When the (100) facet of chromium gallium nitride Cr3GaN [P-4m2] is calculated with r²SCAN (remark: on the Cr2N side of (100), next to Cr), the r2SCAN H2(g) dissociative chemisorption barrier is 0.424 eV, the EFS(H2 dissociation, adjacent fragments, r²SCAN) is -0.39 eV and the energy of the H2 dissociation transition state with the r2SCAN functional is 0.42 eV. When Fe_Pt in CdI2-type PtO2 is calculated with r2SCAN+rVV10, against HSE06's band edges, the defect donor level below the conduction band edge is 2.28 eV, the acceptor transition level relative to the valence band maximum is 1.23 eV, the trap depth of the deepest defect level, relative to the nearest band edge is 1.23 eV, the defect luminescence band maximum is 2.17 eV and the defect capture barrier Eb (classical) is 10.87 eV. When Sc2Hf3N5 [C2/m] is calculated with r²SCAN, the heat of formation is -2.07 eV/atom. We ran r2SCAN+rVV10 on the Mn-Rh-Bi compound MnRhBi3 [Cmmm] and found that its exfoliation energy (E_exf) is 33.0 meV Å⁻².